Computed values

crystal  space group  functional  remark  result
Mn2Fe5 intermetallic  P-1, #2  DFT-r2SCAN  not an altermagnet  spin polarisation of a current along its best direction 0.00 %; largest altermagnetic splitting 0.00 eV; mean altermagnetic splitting 0.000 eV
Mn2CrO6  P42/mnm  r2SCAN+U  not an altermagnet  spin polarisation of a current along its best direction 0.00 %; largest altermagnetic splitting 0.00 eV; mean altermagnetic splitting 0.000 eV
Ir2FeGa intermetallic  P4_2/mmc, #131  DFT-r2SCAN  not an altermagnet  spin polarisation of a current along its best direction 0.00 %; largest altermagnetic splitting 0.00 eV; mean altermagnetic splitting 0.000 eV
lanthanum nickel iridium oxide La3Ni2IrO9  C2/c, #15  r2SCAN+U  not an altermagnet, but too close in energy to one to be ranked  spin polarisation of a current along its best direction 0.00 %; largest altermagnetic splitting 0.00 eV; mean altermagnetic splitting 0.000 eV
barium copper ruthenium oxide BaCuRuO5  P4_2/mmc, #131  DFT-r2SCAN  not an altermagnet  spin polarisation of a current along its best direction 0.00 %; largest altermagnetic splitting 0.00 eV; mean altermagnetic splitting 0.000 eV
strontium molybdenum nitride SrMoN2  Pna2_1, #33  DFT-r2SCAN  not an altermagnet  spin polarisation of a current along its best direction 0.00 %; largest altermagnetic splitting 0.00 eV; mean altermagnetic splitting 0.000 eV
CoTeO4  P2_1/c, #14  r2SCAN+U  not an altermagnet  spin polarisation of a current along its best direction 0.00 %; largest altermagnetic splitting 0.00 eV; mean altermagnetic splitting 0.000 eV
titanium tantalum oxide Ti2TaO6  C2/m, #12  r2SCAN+U  not an altermagnet  spin polarisation of a current along its best direction 0.00 %; largest altermagnetic splitting 0.00 eV; mean altermagnetic splitting 0.000 eV
nickel vanadium oxide NiVO3  Cc, #9  r2SCAN+U  -  spin polarisation of a current along its best direction 0.00 %; largest altermagnetic splitting 0.00 eV; mean altermagnetic splitting 0.000 eV; lead of the best altermagnetic order over the best other -13.9 meV per magnetic atom
Fe2O2(TeO3)  P2_1/c, #14  r2SCAN+U  -  spin polarisation of a current along its best direction 0.00 %; largest altermagnetic splitting 0.00 eV; mean altermagnetic splitting 0.000 eV; lead of the best altermagnetic order over the best other -30.6 meV per magnetic atom
manganese sesquioxide  C2/c, #15  r2SCAN+U  -  spin polarisation of a current along its best direction 0.00 %; largest altermagnetic splitting 0.00 eV; mean altermagnetic splitting 0.000 eV; lead of the best altermagnetic order over the best other -37.5 meV per magnetic atom
copper oxide Cu3O4  P2_1, #4  r2SCAN+U  not an altermagnet  spin polarisation of a current along its best direction 0.00 %; largest altermagnetic splitting 0.00 eV; mean altermagnetic splitting 0.000 eV
BiMoO4  C2/c  DFT-r2SCAN  not an altermagnet  spin polarisation of a current along its best direction 0.00 %; largest altermagnetic splitting 0.00 eV; mean altermagnetic splitting 0.000 eV
Li2Mn4GeSbN2  P4/mmm, #123  DFT-r2SCAN  not an altermagnet, but too close in energy to one to be ranked  spin polarisation of a current along its best direction 0.00 %; largest altermagnetic splitting 0.00 eV; mean altermagnetic splitting 0.000 eV
barium manganese oxide BaMnO2  Imma, #74  DFT-r2SCAN  not an altermagnet  spin polarisation of a current along its best direction 0.00 %; largest altermagnetic splitting 0.00 eV; mean altermagnetic splitting 0.000 eV
lithium nickel cobalt oxide Li10Ni7Co3O20  C2/m, #12  r2SCAN+U  not an altermagnet  spin polarisation of a current along its best direction 0.00 %; largest altermagnetic splitting 0.00 eV; mean altermagnetic splitting 0.000 eV
Cs4AgCu(HF2)F7  Pmmm, #47  r2SCAN+U+rVV10  not an altermagnet  spin polarisation of a current along its best direction 0.00 %; largest altermagnetic splitting 0.00 eV; mean altermagnetic splitting 0.000 eV
YCo4Al8 intermetallic  I4/mmm, #139  DFT-r2SCAN  not an altermagnet  spin polarisation of a current along its best direction 0.00 %; largest altermagnetic splitting 0.00 eV; mean altermagnetic splitting 0.000 eV
NiTeO4  I4_1md, #109  r2SCAN+U  not an altermagnet  spin polarisation of a current along its best direction 0.00 %; largest altermagnetic splitting 0.00 eV; mean altermagnetic splitting 0.000 eV
ScFe4Ga8 intermetallic  I4/mmm, #139  DFT-r2SCAN  not an altermagnet  spin polarisation of a current along its best direction 0.00 %; largest altermagnetic splitting 0.00 eV; mean altermagnetic splitting 0.000 eV
copper(II) chromate  C2/c, #15  r2SCAN+U  not an altermagnet  spin polarisation of a current along its best direction 0.00 %; largest altermagnetic splitting 0.00 eV; mean altermagnetic splitting 0.000 eV
MnPdGa intermetallic  P6_3/mmc, #194  DFT-r2SCAN  not an altermagnet  spin polarisation of a current along its best direction 0.00 %; largest altermagnetic splitting 0.00 eV; mean altermagnetic splitting 0.000 eV
terbium iron silicide TbFeSi  Pnma, #62  DFT-r2SCAN  -  spin polarisation of a current along its best direction 0.00 %; largest altermagnetic splitting 0.00 eV; mean altermagnetic splitting 0.000 eV; lead of the best altermagnetic order over the best other -8.7 meV per magnetic atom
titanium(III) oxide  I4_1/amd, #141  r2SCAN+U  not an altermagnet  spin polarisation of a current along its best direction 0.00 %; largest altermagnetic splitting 0.00 eV; mean altermagnetic splitting 0.000 eV
Ca3Fe4V6O24  P-1  r2SCAN+U  -  spin polarisation of a current along its best direction 0.00 %; largest altermagnetic splitting 0.00 eV; mean altermagnetic splitting 0.000 eV
copper mercury oxide CuHgO2  P2_1/c, #14  r2SCAN+U  not an altermagnet  spin polarisation of a current along its best direction 0.00 %; largest altermagnetic splitting 0.00 eV; mean altermagnetic splitting 0.000 eV
ThCo intermetallic  I4_1/amd, #141  DFT-r2SCAN  not an altermagnet  spin polarisation of a current along its best direction 0.00 %; largest altermagnetic splitting 0.00 eV; mean altermagnetic splitting 0.000 eV
nickel platinum oxide Ni2PtO4  Imma, #74  r2SCAN+U  not an altermagnet  spin polarisation of a current along its best direction 0.00 %; largest altermagnetic splitting 0.00 eV; mean altermagnetic splitting 0.000 eV
NiFeHTeO6  Pc  r2SCAN+U  not an altermagnet  spin polarisation of a current along its best direction 0.00 %; largest altermagnetic splitting 0.00 eV; mean altermagnetic splitting 0.000 eV
Fe3Ti2SiO10  P1, #1  r2SCAN+U  not an altermagnet  spin polarisation of a current along its best direction 0.00 %; largest altermagnetic splitting 0.00 eV; mean altermagnetic splitting 0.000 eV
ludwigite-type Ni2MnO2(BO3)  -  r2SCAN+U  -  spin polarisation of a current along its best direction 0.00 %; largest altermagnetic splitting 0.00 eV; mean altermagnetic splitting 0.000 eV; lead of the best altermagnetic order over the best other -1.7 meV per magnetic atom
Mn4Ni3Cu8Al intermetallic  P4/mmm, #123  DFT-r2SCAN  not an altermagnet  spin polarisation of a current along its best direction 0.00 %; largest altermagnetic splitting 0.00 eV; mean altermagnetic splitting 0.000 eV